Nb₂V₃Ge (R-3m), (11-23)-oriented surface / GGA-PBEsol / work function φ: 3.99 eV
Ti₂MnCo (Fm-3m) / r²SCAN / rigidity modulus: 98 GPa / tensile modulus: 249 GPa
FrHgSb (P63/mmc), (10-12) surface / r2SCAN+rVV10 / surface formation energy: 0.44 J m-2
SiTe₂Se₂ (P1) / r2SCAN+rVV10 / mass per unit volume: 4.82 g/cm3 / ΔE vs. competing phases: 14 meV atom⁻¹ / cohesive energy (E_coh): 3.33 eV atom⁻¹